{"compound": "elementary step cyclo[C(CHCH₂)CHCHCHCHCH]* → cyclo[C(CHCH)CHCHCHCHCH]* + H* on the Ru(101̄1) surface", "method": "RPBE//rev-vdW-DF2", "remark": "not checked against measurements", "reaction energy E_rxn, non-interacting separate adsorbates [eV]": -0.16}
{"compound": "MoOCl₂* → MoOCl* + Cl* on Mo(110)", "method": "rev-vdW-DF2", "remark": "this method puts whole depositions too far uphill", "reaction energy E_rxn, non-interacting separate adsorbates [eV]": -0.69}